Simulation summary

detailed balance with unit sticking on RPBE//rev-vdW-DF2 predicts that CH2CHOH adsorbed on Mo(110) (remark: the same calculation in rev-vdW-DF2 missed its lab check on binding energies) has a log10(k_des/s⁻¹) at 200 °C of 9.3, a log10(k_des/s⁻¹) at 300 °C of 10.8 and a log10(k_des/s⁻¹) at 400 °C of 11.9.